Simulation summary

Formula  Space group  System  Theory  Voronoi spin population of the atom [electrons]
β-Si3N4  P63/m  C on N's site, charge 0, spin 1/2, on the N site with 3 Si at a mean 1.73 Å, about C3h symmetry, nucleus: Si with 3 N at 1.73 to 1.74 Å and 1 C at 1.81 Å, 1.81 Å from the atom with the most spin, mean of 3 alike  PBEsol on HSE06 geometries  0.020